Calculations on the initial uptake of tetrakis(tert-butoxo)hafnium after the inhibitor acetic acid (100 Pa; a full layer wherever it stays) on bare W(110) surface versus an amorphous Si3N4 surface with 4.3 NH2 per nm² and 4.3 NH per nm² (under 10 Pa of precursor) with transition-state theory on r²SCAN+rVV10 (no better than guessing on published processes) (remark: this method missed its lab check on sticking probabilities; first steps on ideal surfaces, not a film's selectivity; one patch of a glass that a learned potential made; the slab has a lower form; this approach missed its lab check on selectivity; uptake on Si3N4 is rough; uptake on W(110) is rough) yield a log10 of the uptake rate ratio of W(110) to Si3N4 at 150 °C of -33.7, a log10 of the uptake rate ratio of W(110) to Si3N4 at 250 °C of -27.4 and a log10 of the uptake rate ratio of W(110) to Si3N4 at 350 °C of -23.0.